First-principles data

B3LYP-D4/C-PCM run on the transition state in the aqueous cleavage of the Ga-N bond of GaF2(H2O)-NHGa(OH)2(H2O) (a cluster model of GaN) by acid hydrolysis with H3O⁺, 3 further explicit waters, etchant at 1 mol/L, hydrolysis; at this point: Ga-N breaks and H transfer finished: distance between the central Ga and the leaving N = 2.924 Å, imaginary frequency magnitude = 171 cm-1